Computed values

[SCAN+rVV10] Y4Ru3Rh (P4/mmm), Ag substituting for Ru (site 2 of 3), 1 in 12 (remark: doubtful: it includes the strain energy of another functional's geometry): substitution energy = -0.61 eV
[HSE06] Ba2IrMnO6 (Fm-3m), neutral Mn vacancy, 40-atom cell (remark: doubtful): net spin moment of the cell = 5.748 μB, largest spin moment on one atom = 3.885 μB
[PBEsol] Ag5Al (Cm, monoclinic): density of states within about 0.4 eV of the Fermi level = 0.255 states/eV per atom
[LDA] BaLaZn4 (P6/mmm, hexagonal) (remark: doubtful: it includes the strain energy of another functional's geometry): energy of formation = -0.24 eV/atom